Computed values

GAM predicts that an orthorhombic ordered CdS₀.₄Te₀.₆(100) slab [Imm2] (6.6 Å film) has a calculated Eg (direct) of 1.637 eV.
hybrid DFT (HSE06) gives the (001) surface of Zn2NI [Pnma] (11.8 Å film) a calculated Eg (direct) of 2.886 eV.
HSE06+D3 gives rhombohedral La₂SeF₂Cl₂ [R3̄m] a calculated Eg (direct) of 3.736 eV and a harmonic mean of the directional hole effective masses of 0.899 m0.
DFT (r2SCAN) predicts that the (11-20) surface of SrPtPoO6 [P312] (10.8 Å film) (remark: doubtful: the cell isn't fully relaxed) has a calculated Eg (direct) of 0.310 eV.
DFT (r2SCAN) gives a rhombohedral ordered Mg₀.₂₅Hg₀.₇₅Te(112̄0) slab [R3m] (4.6 Å film) a calculated Eg (direct) of 1.887 eV.
hybrid DFT (HSE06) gives the (010) surface of K5H3F2 [C2/m] (3.8 Å film) a calculated Eg (direct) of 3.465 eV.
optB88-vdW predicts that a nanosheet of monoclinic Sn₂PtS₆ [C2/m] (2 layers) has a calculated Eg (direct) of 1.724 eV.
As measured, bulk LiBr (rock salt, Fm-3m) has a band gap of 7.6 eV (mostly low-temperature values). PBEsol+D3 predicts that a wurtzite lithium bromide(101̄0) slab [P6₃mc] (3.6 Å film) has a calculated Eg (direct) of 5.305 eV.
HSE12 gives an orthorhombic CaBiO₂I(110) slab [Cmcm] (15.7 Å film) a calculated Eg (direct) of 4.319 eV.
hybrid DFT (HSE06) predicts that monoclinic ordered Bi₂S₂.₅Se₀.₅ [C2/m] has a calculated Eg (direct) of 1.169 eV.
hybrid DFT (HSE06) gives a hexagonal BaPdO₃(112̄0) slab [P6₃mc] (5.7 Å film) a calculated Eg (direct) of 3.428 eV.
hybrid DFT (HSE06) predicts that the (110) surface of SrO2 [Immm] (9.1 Å film) has a calculated Eg (direct) of 4.372 eV.
GW (G₀W₀@r2SCAN) gives a (101̄0)-oriented slab of NaSrBi (about 7 Å thick (on the ordered crystal's own axes)) a calculated Eg (direct) of 0.920 eV.
HSEsol gives the (010) surface of YMoN3 [Ama2] (14.4 Å film) a calculated Eg (direct) of 2.468 eV.
DFT (PBEsol) gives the (001) surface plane of monoclinic strontium molybdate (SrMoO₄) [P2₁/c] (7.0 Å film) a calculated Eg (direct) of 3.898 eV.
DFT (PBEsol) predicts that the (010) surface of ZnGePAs [Cc] (7.8 Å film) has a calculated Eg (direct) of 0.975 eV.
hybrid DFT (HSE06) gives a monoclinic Cd₃Hg₂S₂Te₃(010) slab [Cm] (6.6 Å film) a calculated Eg (direct) of 2.031 eV.
r2SCAN+D4 predicts that a monoclinic ordered Cd₀.₂₅Zn₀.₇₅Te(010) slab [Cm] (10.9 Å film) has a calculated Eg (direct) of 2.007 eV.
hybrid DFT (HSE06) predicts that a trigonal MgZn₂SSe₂(112̄0) slab [P3m1] (4.0 Å film) has a calculated Eg (direct) of 3.637 eV.
HISS gives orthorhombic LuScS₂Br₂ [Pmm2] a calculated Eg (direct) of 3.824 eV and a harmonic mean of the directional hole effective masses of 0.600 m0.
hybrid DFT (HSE06) predicts that a trigonal InAlAsSb(112̄0) slab [P3m1] (8.6 Å film) has a calculated Eg (direct) of 1.864 eV.
HSE03 predicts that the (010) surface of LaAuS2 [C2/m] (11.5 Å film) has a calculated Eg (direct) of 2.334 eV.
r2SCAN+D3(BJ) predicts that a nanosheet of orthorhombic WSTe [Pmma] (2 layers) has a calculated Eg (direct) of 1.271 eV.
hybrid DFT (HSE06) gives rhombohedral Sc₂CSe [R3m] a calculated Eg (direct) of 1.515 eV.
sX-LDA predicts that a rhombohedral Be₂Zn₃Se₅(112̄0) slab [R3m] (3.8 Å film) has a calculated Eg (direct) of 3.642 eV.
HISS+SOC gives a monoclinic AcLaS₄(010) slab [Cm] (10.3 Å film) a calculated Eg (direct) of 3.486 eV.
Measurements on GaF3 (R-3c) find a band gap of 9.8 eV. DFT (PBEsol) predicts that rhombohedral gallium fluoride has a calculated Eg (direct) of 5.029 eV.
DFT (PBEsol) predicts that an orthorhombic BaCu₂HfSe₄(010) slab [I222] (11.5 Å film) has a calculated Eg (direct) of 1.486 eV.
hybrid DFT (HSE06) predicts that a (10-11) film of Na2Li2PbSb2 (about 8 Å thick (on the ordered crystal's own axes), with In for the outermost Li) has a calculated Eg (direct) of 1.120 eV.
sX-LDA predicts that the (100) surface of Sr4SbBr5 [C2/m] (9.2 Å film) has a calculated Eg (direct) of 1.884 eV.
HSEsol predicts that a monoclinic Cd₃HgS₃Se(010) slab [Cm] (8.4 Å film) has a calculated Eg (direct) of 2.304 eV.
hybrid DFT (HSE06) gives the (11-20) surface of BaZn2Sb2 [P-3m1] (6.8 Å film) a calculated Eg (direct) of 1.247 eV.